Computed values

At the LAK on r²SCAN geometries level, a Zn atom (bonded to 5 O; 3.34 Å from the defect) at interstitial H (charge -1; as a hydroxyl; nearest metals Zn at 2.3 Å, Zn at 2.5 Å, In at 2.8 Å, Zn at 3.3 Å and In at 3.3 Å) in amorphous InZnO_x (In/Zn = 1/1) (remark: such values missed their lab check; a learned potential made the glass; it may ionize in a larger cell; metals trap two of the electrons, and in HSE06 such forms are almost never as stable as charge +1) shows a quadrupole coupling C_Q of ⁶⁷Zn of 19.6 MHz. At the r2SCAN level, migration of the argon interstitial in Ti2AlC (P6_3/mmc, No. 194) (on the way Ar takes a site of Al and pushes that atom out, at the highest saddle for diffusion within the (001) plane, Ar next to 2 Ti and 3 Al, host Al displaced off the lattice sites) shows a Bader charge of Ar of -0.31 e and a Bader volume of Ar of 18.6 Å³. At the ωB97M-V/SMD//B3LYP-D4 level, ClO⁻ oxidation of the silicon–hydrogen bond of SiH3-H in aqueous medium (stepwise oxidation mechanism, 3 additional explicit waters, etchant concentration 1 mol/L) (remark: this method missed its lab check; only the oxidant's O transfer was searched, and its Cl transfer may be much faster) shows a Gibbs energy barrier at 25 °C (largest rise from the reactants or any minimum reached first) of 93.8 kJ/mol, a log10 of the Eyring rate per bond in s⁻¹ (25 °C, 1 mol/L of etchant) of -3.6 and a log10 of the second-order Eyring rate constant per bond in L mol⁻¹ s⁻¹ (25 °C, dilute limit) of -3.6. At the PBEsol level, the band of the rock of CH3 bonded to N (mixed with the antisymmetric N-C stretch of CH3 bonded to N; the 3rd highest in wavenumber of 3 such; 5 modes per cell) at the reacting site after the step SiMe2(NMe2)2 → SiMe2(NMe2)* + NMe2* on bare m-HfO2(-111) (cell area 1.3 nm²) (remark: such values missed their lab check in r2SCAN+rVV10; the product may have lower forms) shows a harmonic wavenumber (intensity-weighted mean) of 1085 cm-1. At the optB86b-vdW on r²SCAN geometries level, iron diffusion via vacancies in ScAl (Pm-3m, No. 221) (replacing aluminum, with an aluminum-site vacancy as its partner) shows a magnetic moment of Fe (at the transition state) of 1.06 μB. According to ωB97X-D3(BJ), the gas-phase protonolysis TS for SnCl2F2 + HF → SnClF3 + HCl (singlet pathway) has a H-Cl distance (forming bond) of 1.49 Å and a H-Cl Mayer bond order (forming bond) of 0.57. According to HISS, a near-interface H_i at the GaAs(110)/HfO2 interface (1.7 Å into the amorphous HfO2 from interface 2, the lower (110) face of GaAs against HfO2, bonded to 1 O at charge +1, bonded to 1 Ga + 1 Hf at charge -1) (remark: one site in one model; one charge is only metastable; the H stays a proton, with its electrons on the stack's own atoms; the same calculation in HSE06 missed its lab check) has a transition level above valence band of GaAs (+1/0) of 1.75 eV. According to LAK on r²SCAN geometries, a Zn atom (bonded to 4 O; 3.04 Å from the defect) at interstitial H (charge -1; as H on metal; nearest metals Zn at 1.6 Å, Zn at 1.8 Å, Zn at 3.0 Å, Zn at 3.0 Å and Zn at 3.2 Å) in amorphous GaZnO_x (Ga/Zn = 1/5) (remark: such values missed their lab check; a learned potential made the glass; usually not the lowest form at this charge) has a quadrupole coupling C_Q of ⁶⁷Zn of 33.3 MHz. According to r2SCAN, substitutional mercury on the titanium site in rutile TiO2 (spin state with total moment 1 μB for defect charge -1 and 0 μB for defect charge -2) (remark: one charge is never the lowest (negative U); depends on the cell's size; the host also self-traps holes; such barriers missed their lab check, and real ones can be far lower) has a classical capture barrier from the configuration-coordinate curves (hole capture at charge -2) of 0.06 eV. According to optB88-vdW//rev-vdW-DF2, TiI adsorbed on Al-terminated γ-TiAl(110) precovered with 17.5 Al per nm² (1.37 nm² cell) (remark: the same calculation in rev-vdW-DF2 missed its lab check on clean surfaces) has a formation energy (against Ti(s), HI(g) and H2(g)) of -1.69 eV and a change in adsorption energy from the clean surface (positive if weaker) of 0.11 eV. According to optB86b-vdW on r²SCAN geometries, Zn migration by the vacancy mechanism in IrAl (Pm-3m) (on Al's site, paired with a vacancy of Al) (remark: not checked against measurements; an upper bound; activation energies built on it missed their lab check) has a migration barrier (in all three dimensions) of 2.18 eV and a top of the highest hop in which the guest moves (above the lowest guest-vacancy pair) of 1.84 eV. At the ωB97M-V/C-PCM//B3LYP-D4 level, the aqueous InCl2(H2O)-OIn(OH)2(H2O) + HF reaction (In–O cleavage, In2O3 cluster model) (explicit solvation by 3 further H2O, 1 mol dm⁻³ etchant, mechanism in which the metal first coordinates the new ligand) (remark: this method missed its lab check; the metal has fewer neighbors than in many solids, so may react far more easily than its film; the metal may hold too few waters; ωB97M-V's barriers on metals are below measured ones; forms with a further bridge, which can be much lower, were left out) shows a Gibbs energy barrier at 25 °C (largest rise from the reactants or any minimum reached first) of 39.9 kJ/mol and a log10 of the Eyring rate per bond in s⁻¹ (25 °C, 1 mol/L of etchant) of 5.8. According to rev-vdW-DF2, the band of the antisymmetric Si-O stretch of O bonded to two Si (2 modes per cell) at the reacting site after the step O-H* + SiPh(OMe)3 → O-SiPh(OMe)2* + MeOH on α-cristobalite SiO2(101) with 4.9 single silanols per nm² (1.6 nm² cell) (remark: such values missed their lab check in r2SCAN+rVV10; the product may have lower forms) has a harmonic wavenumber (intensity-weighted mean) of 1119 cm-1. According to ωB97M-V/C-PCM//B3LYP-D4, the aqueous reaction Zr(OH)3-NH2 + F⁻ (Zr–N cleavage, cluster model of an oxidized Zr nitride surface) (explicit solvation by 3 further H2O, 1 mol dm⁻³ etchant, mechanism in which the metal first coordinates the new ligand) (remark: this method missed its lab check; the metal has fewer neighbors than in many solids, so may react far more easily than its film; the metal may hold too few waters; ωB97M-V's barriers on metals are below measured ones) has a Gibbs energy barrier at 25 °C (largest rise from the reactants or any minimum reached first) of 46.8 kJ/mol and a log10 of the Eyring rate per bond in s⁻¹ (25 °C, 1 mol/L of etchant) of 4.6. At the r2SCAN level, a Ga atom (bonded to 4 O at 1.84 to 1.91 Å) in In-Ga-Zn oxide (amorphous, 2:1:3 metal atomic ratio) (non-defective cell, melt-quench realization 6) (remark: such values missed their lab check; a learned potential made the glass) shows a quadrupole coupling C_Q of ⁷¹Ga of -21.3 MHz and a field-gradient asymmetry η of 0.88. According to HSE06 + a hydrogenic model with r²SCAN's band mass, substitutional selenium on the antimony site in GaSb (remark: an unsure finite-size correction; not converged with the cell's size; spin-orbit coupling matters here, and is left out; this method missed its lab check) has a transition level above valence band (+1/0) of 0.88 eV and a transition level below conduction band (+1/0) of 0.00 eV. Experimentally, GaSb (phase not stated) has a defect level below the conduction band of 0.07 eV (for Se, 77 K, donor, electrical measurements). According to RPBE, Co_Ru substitutional defect at the coincidence-site interface of RuAl(110) and Ta-terminated WC-structured TaN(0001) (A = 1.51 nm² per solute, coincidence lattice of 6:10 surface meshes, azimuthal rotation 24.7°, TaN strained by 1.6% and -0.5%) (remark: not checked against measurements; an idealized interface, with no sites tried inside the TaN) has a segregation energy from a substitutional site in bulk RuAl (negative if bound) (most stable site) of -0.03 eV. According to LAK + Landauer transport, Mo segregated to the Σ3 (112)[1-10] coherent twin STGB in body-centred cubic W (occupying W lattice sites, 1.36 solutes per nm²) (remark: the same calculation in r2SCAN missed its lab check on pure metals' clean boundaries; may not be converged) has a specific resistance added to the clean boundary's of -0.020 fΩ m², a specific resistance of 1.09 fΩ m², a mean electron reflection probability of 44.3 % and a Landauer conductance per area of 0.4072 ×10¹⁵ S/m². At the r2SCAN level, W on Al sites at the coincidence-matched interface of N-terminated wurtzite AlN(000-1) with Al3Sc(111) (solute at the most compressed of the Al sites, 1.16 nm² of interface per solute, matching 4:13 surface unit cells, rotated 13.9°, AlN at 3.2% and 3.2% strain) (remark: not checked against measurements; an idealized interface, with no sites tried inside the AlN) shows a segregation energy from a substitutional site in bulk Al3Sc (negative if bound) of -0.25 eV. At the r²SCAN on HSE06 geometries level, Cu on Y's site in cubic Y2O3 (Ia-3) (charge -1, spin 1/2, on the Y site with 6 O at a mean 2.28 Å, about C1 symmetry, nucleus: Y with 6 O at 2.24 to 2.33 Å, 3.57 Å from the atom with the most spin) (remark: hardly checked against measurements for such a metal; the isotropic part lacks core polarization) shows an isotropic ⁸⁹Y hyperfine coupling a of -1.42 MHz and an axial ⁸⁹Y hyperfine coupling b (A∥ = a + 2b) of -0.26 MHz. At the vdW-DF2 level, N2 adsorbed on bare Cu(100) (coverage 0.99 per nm², intact) (remark: the same calculation in r2SCAN+rVV10 missed its lab check) shows an adsorption energy (negative if bound) of -0.09 eV. At the TASK level, a Ga vacancy near the interface of amorphous Al2O3 on β-Ga2O3(-201) (site 2.3 Å deep in the β-Ga2O3 layer from interface 1) (remark: one site in one model; the same calculation in HSE06 missed its lab check) shows a transition level above valence band of β-Ga2O3 (-1/-2) of 1.13 eV and a transition level above valence band of β-Ga2O3 (-2/-3) of 1.42 eV. At the r²SCAN+rVV10 level, aluminum and tungsten co-doped HfO2, monoclinic P21/c polymorph, 12.5% and 6.25% of cation sites respectively (stress-free, Hf26Al4W2O64 SQS supercell, one configuration) shows a mean static permittivity (at fixed strain) of 19.2, a lowest principal static permittivity (at fixed strain) of 14.8, a middle principal static permittivity (at fixed strain) of 19.1 and a highest principal static permittivity (at fixed strain) of 23.6. At the LDA on PBEsol geometries level, randomly placed Si atoms on Al sites in Al3Sc (Pm-3m) (12.0 per 100 lattice sites, or 16% of the Al sites) shows a density of states at the Fermi level of 0.35 states/(eV atom). At the HSE06 level, polar orthorhombic (Pca21) HfO2 with Sr on 6.25% of the cation sites and W on 6.25% of the cation sites (fully relaxed, one Hf28Sr2W2O64 special quasirandom structure (SQS), single-domain, x_1 along the long axis and x_3 along P, with P referenced to fluorite) (remark: not checked against measurements) shows a piezoelectric constant d33 of -2.1 pm/V, a piezoelectric constant d31 of -9.9 pm/V, a piezoelectric constant d32 of -1.2 pm/V, a piezoelectric constant d15 of -5.8 pm/V, a piezoelectric constant d24 of 5.6 pm/V and a piezoelectric constant d33,f of a clamped film (along c) of -4.50 pm/V. At the detailed balance with unit sticking on rev-vdW-DF2 level, C2H6 on Al/Cu-terminated θ-CuAl2(101) (remark: this method missed its lab check on binding energies) shows a log10 of the desorption rate constant in s⁻¹ (200 °C) of 11.9, a log10 of the desorption rate constant in s⁻¹ (300 °C) of 12.1 and a log10 of the desorption rate constant in s⁻¹ (400 °C) of 12.2. According to r²SCAN on r²SCAN+rVV10 geometries, a surface Co atom (bonded to 9 Co, and to C of the adsorbate; 0.1 Å above the adsorbate-free surface's top heavy atom; one of 3 alike) beside reacted AlHMe2 (split into CH3Al (on Co), H (on Co) and CH3 (on Co)) on clean Co(0001) surface (surface concentration Γ = 1.19 nm⁻²) (remark: other products may be lower) has a Bader charge of Co (ground state) of 0.12 e, a Bader charge of Co (with the core hole, counting its charge) of 0.00 e, a local spin moment of Co (ground state) of 1.82 μB and a local spin moment of Co (with the core hole) of 0.48 μB. At the HISS level, an interstitially incorporated O2 molecule in amorphous indium-zinc oxide (In:Zn molar ratio of 1:5) (at a site beside a void where it rests at charge 0 as a triplet O2 molecule, O–Zn bonds of 2.26 Å and 2.24 Å, Fermi level at the conduction band minimum, against O2 gas) (remark: a learned potential made the glass; not checked against measurements, and a related check on crystals missed; without dispersion; one site in one model) shows a formation energy (charge -1) of -0.29 eV and a formation energy (charge -2) of -1.00 eV. At the ωB97M-V//r²SCAN+rVV10 level, the reaction OH* + H* → H2O(g) (recombinative desorption) at an adatom and the nearest rest atom (N-H and Ga-OH) on N-adatom-decorated GaN(0001)-(2×2) covered with H apart from the reacting site (1.05 nm² surface cell) (remark: not checked against measurements; other bonds change too) shows a reaction energy (to the separated products) of 3.70 eV, a reaction energy (to the adsorbed products, before desorption) of 0.00 eV and a desorption energy of the gaseous product of 3.70 eV. According to r²SCAN+rVV10, a MoS2 multilayer of 6 layers in the AbA BcB AbA CaC AbA BcB stacking order (stacking notation starts at the bottom, capitals mark anions) has a spacing between the facing atomic planes of layers 1 and 2 (from the bottom) of 3.103 Å, a spacing between the facing atomic planes of layers 2 and 3 (from the bottom) of 3.095 Å, a spacing between the facing atomic planes of layers 3 and 4 (from the bottom) of 3.094 Å, a spacing between the facing atomic planes of layers 4 and 5 (from the bottom) of 3.096 Å and a spacing between the facing atomic planes of layers 5 and 6 (from the bottom) of 3.104 Å. At the HSE06 level, an N vacancy near the interface of Al2SiO5 on GaN(0001) (0.8 Å into the GaN from interface 2, the N face, (000-1), of GaN against Al2SiO5, total charge +1, reaction: among the atoms of the N vacancy + H2, a step that breaks Ga-H and Si-H and forms Ga-H and Si-H) (remark: one path at one site in one model; not checked against measurements) shows a reaction energy (final less initial state) of 0.00 eV. At the LC-ωPBE-D3(BJ)/SMD//B3LYP-D4 level, the reaction of YF2(H2O)–OY(OH)2(H2O) (model compound for Y2O3) with HF and the H3O⁺ ion that cleaves the Y–O linkage in water (3 additional explicit water molecules, 1 M preassociated etchant, incoming ligand binds to the metal first) (remark: this method missed its lab check; the metal has fewer neighbors than in many solids, so may react far more easily than its film; the metal may hold too few waters; ωB97M-V's barriers on metals are below measured ones; forms with a further bridge, which can be much lower, were left out) shows a Gibbs energy barrier at 25 °C (largest rise from the reactants or any minimum reached first) of 42.8 kJ/mol and a log10 of the Eyring rate per bond in s⁻¹ (25 °C, 1 mol/L of preassociated etchant) of 5.3.